- amorphous In-Ga-Zn-O (In:Ga:Zn = 5:1:3), O atom (bonded to 4 In; 2.54 Å from the defect) at an O vacancy holding one H (charge +1; as H on metal; the missing O was bonded to 3 In and 1 Zn; nearest metals Zn at 1.8 Å, In at 2.2 Å, In at 2.3 Å, In at 2.5 Å and In at 3.6 Å): HSE06 on r2SCAN geometries (remark: such values missed their lab check; a learned potential made the glass) C_Q (e²qQ/h) of ¹⁷O 2.70 MHz
- non-crystalline SiO$_{2}$ with 4.1 surface OH groups per square nanometer, MoCl5 adsorbed on a full inhibitor layer of bis(dimethylamino)dimethylsilane (bound by SiMe2(NMe2)2 + H* → SiC4H12N* + C2H7N; 2.1 per nm²), 1.45 nm² surface unit cell: r2SCAN+rVV10 (remark: one patch of a glass that a learned potential made; the slab has a lower form) shortest Mo–N distance between the molecule and an inhibitor (Mo in the molecule, N in the inhibitor) 2.49 angstrom, vertical distance of the precursor's Mo above the undisturbed layer's highest heavy atom 2.3 angstrom, net QTAIM (Bader) charge of the adsorbed species -0.22 e
- clean TiN(100), MoOF4 adsorbed on a full inhibitor layer of bis(dimethylamino)dimethylsilane (bound by SiMe2(NMe2)2 → SiC4H12N* + C2H6N*; 1.1 per nm²), 1.78 nm² surface unit cell: transition-state theory on rev-vdW-DF2//r2SCAN+rVV10 (remark: not checked against measurements; its electronic state is in doubt; with estimated vibrations) Arrhenius activation energy for molecular desorption (400 °C) 4.11 eV, lg(k$_{des}$/s⁻¹), molecular desorption, T = 250 °C -21.3, lg(k$_{des}$/s⁻¹), molecular desorption, T = 400 °C -12.4, lg(k$_{des}$/s⁻¹), molecular desorption, T = 550 °C -6.8
- SiF$_{2}$I* -> SiFI* + F* on RhSi(011) with the MnP structure, Si-terminated, in the b < a < c setting: harmonic transition-state theory on r2SCAN+rVV10//rev-vdW-DF2 (remark: the same calculation in rev-vdW-DF2 missed its lab check on barriers) log₁₀ of the forward rate constant k$_{f}$ (s⁻¹) at 200 °C 9.0, log₁₀ of the forward rate constant k$_{f}$ (s⁻¹) at 300 °C 9.6, log₁₀ of the forward rate constant k$_{f}$ (s⁻¹) at 400 °C 10.0, log10(k$_{rev}$/s⁻¹) at 300 °C, per site at unit coverages 6.3
- the gas-phase reaction Ca(allyl)2 → Ca(allyl) + allyl: a collision-limit estimate on PBE0-D3(BJ) (remark: not checked against measurements) upper limit of log10 k∞ (k∞ in s⁻¹) at 200 °C -7.7, upper limit of log10 k∞ (k∞ in s⁻¹) at 300 °C -3.0, upper limit of log10 k∞ (k∞ in s⁻¹) at 400 °C 0.2
- o-HfO$_{2}$ (Pca2₁, polar), (001) thin film, -3% biaxial misfit strain, collective polarization reversal with the roles of the polar and spacer layers interchanged: HSE06 on r2SCAN+rVV10 geometries (remark: not checked against measurements) polarisation switching barrier 83.0 meV per formula unit
- hydroxylated anatase TiO$_{2}$(001) surface bearing 4.7 terminal OH/nm², after 0.8 OH/nm² were substituted by F, surface unit cell of 1.28 nm²: RPBE//r2SCAN+rVV10 shift of the vacuum level from the unmodified surface, relative to the potential deep in the slab 0.30 eV
- interfacial Ta in the Ru(0001)/β-Si$_{3}$N$_{4}$(0001) coincidence-lattice supercell, 1 solute per 1.58 nm², 25:3 surface unit cell match, twist angle 30°, Si$_{3}$N$_{4}$ strain 2.6% and 2.6%: RPBE (remark: the same calculation in r2SCAN missed its lab check; an idealized interface, with no sites tried inside the Si3N4) Rice-Wang embrittlement energy per solute atom, signed negative for embrittlers and positive for cohesion enhancers, solute ending up on the Ru fracture surface 0.59 eV
- initially bare Si0.5Ge0.5(100), with buckled dimers (p(2×2)), after adsorbing 3.3 HCl per nm², surface unit cell of 1.23 nm²: rev-vdW-DF2//r2SCAN+rVV10 (remark: one random arrangement of the alloy; r2SCAN+rVV10 missed its lab check on level shifts) shift of the vacuum level from the unmodified surface, relative to the potential deep in the slab 0.43 eV
- thermal ALD of Ru on Ru(0001) from Ru(C6H6)(tmm), then O2, then CH3OH, doses: 10 Pa for 2 s then 100 Pa for 10 s then 100 Pa for 10 s, with 5 s purges, tmm: trimethylenemethane: a mean-field microkinetic model on rev-vdW-DF2 (worse than guessing on published processes) (remark: this model missed its lab check; the model has no sink for the precursor's carbon, so any that stays limits growth; self-limited growth; not yet steady) net Ru deposition per ALD cycle at 100 °C 0.17 atoms/nm²
- H-adsorbed AlN(10$\bar{1}$0) (θ = 19.4 H/nm², initially adsorbate-free surface), reaction 1/2 H2(g) → H(surface), surface unit cell of 0.93 nm²: rev-vdW-DF2//r2SCAN+rVV10 (remark: not checked against measurements; a rebuilt layer, which a real surface needn't reach) average reaction energy from zero to this coverage -0.35 eV, mean reaction energy between 13.0 nm⁻² and this coverage 0.50 eV
- beta-Si3N4 (P63/m), P on Si's site next to P on Si's site, charge 0: r2SCAN (remark: such values missed their lab check) N 1s binding energy shift relative to defect-free bulk in the initial-state approximation (single atom 1.5 Å from the defect centre) -1.14 eV, initial-state N 1s core-level shift (CLS) in binding energy vs. pristine bulk, mean over 2 atoms 1.8 Å from the defect centre 0.19 eV, N 1s binding energy shift relative to defect-free bulk in the initial-state approximation (single atom 2.3 Å from the defect centre) 0.29 eV, N 1s binding energy shift relative to defect-free bulk in the initial-state approximation (single atom 2.6 Å from the defect centre) 0.59 eV, initial-state ΔE$_{B}$(Si 2p), defective minus perfect crystal, for a single atom 2.9 Å from the defect centre (lower signed value of 2 site types there) -0.42 eV, initial-state Si 2p core-level binding energy shift relative to the pristine crystal, averaged over 2 atoms at 2.9 Å from the defect center (higher value of 2 inequivalent site types at that distance) 0.08 eV
- gaseous GeMeBr⁻, doublet, anion of: bromo(methyl)germanium: ωB97X-D3(BJ) net Hirshfeld charge on the Ge atom -0.28 e, net Hirshfeld charge on the Me ligand -0.29 e, net Hirshfeld charge on the Br atom -0.43 e, integrated spin density on the Ge atom (Hirshfeld partitioning) 0.85, Hirshfeld spin on the Me ligand 0.09, integrated spin density on the Br atom (Hirshfeld partitioning) 0.07
- polar orthorhombic (Pca21) ZrO$_{2}$ with Mg on 6.25% of the cation sites and compensating vacancies on 3.12% of the O sites, stress-free, Zr$_{30}$Mg$_{2}$O$_{62}$ SQS supercell, one configuration: PBEsol (remark: not checked against measurements) unit-cell dimension a 5.228 angstrom, unit-cell parameter b 5.056 angstrom, unit-cell parameter c 5.085 angstrom
- amorphous InGaZnO$_{4}$, O atom (of those within 4 Å) whose 1s level changes most at an O vacancy holding one H (charge +1): r2SCAN ΔSCF (remark: not checked against measurements; a learned potential made the glass; without the cell's charged background, about 0.2 eV higher per unit of positive charge; some sites aren't minima in HSE06; some sites include a lasting rearrangement of the glass) mean O 1s core-level binding-energy shift over 48 sites (relative to the O mean in the defect-free film) 0.16 eV, minimum ΔE$_{B}$(O 1s) over 48 sites, referenced to the mean for O in the defect-free film -0.49 eV, E$_{b}$(O 1s, highest of 48 sites) − E$_{b}$(O 1s, defect-free film mean) 0.97 eV, O 1s core-level binding energy shift relative to the O average in the defect-free film, averaged over the 3 sites bonded to 1 Ga and 2 Zn 0.33 eV, O 1s core-level binding energy shift relative to the O average in the defect-free film, averaged over the 3 sites bonded to 2 In and 1 Ga -0.09 eV, avg. ΔBE(O 1s) (7 sites bonded to 2 In + 1 Ga + 1 Zn, vs. mean O BE of the defect-free film) 0.10 eV
- hexagonal molybdenum phosphide (MoP) (#187), freestanding (10$\bar{1}$0) thin film (t = 1.12 nm), asymmetric slab of 8 atomic layers, ordered Cl adlayer of 9.7 atoms/nm² on the P-terminated top surface, T = 300 K, transport along [0001], projected onto atomic spheres: r2SCAN (remark: the adsorbed atoms are so close that they probably repel and overlap) fraction of the ballistic conductance carried by the adsorbed Cl atoms 1.4 %, relative contribution of atomic layer 1 from the top (phosphorus) to the ballistic conductance 1.5 %, relative contribution of atomic layer 2 from the top (molybdenum) to the ballistic conductance 32.4 %, relative contribution of atomic layer 3 from the top (phosphorus) to the ballistic conductance 2.1 %, relative contribution of atomic layer 4 from the top (molybdenum) to the ballistic conductance 18.5 %, relative contribution of atomic layer 5 from the top (phosphorus) to the ballistic conductance 1.1 %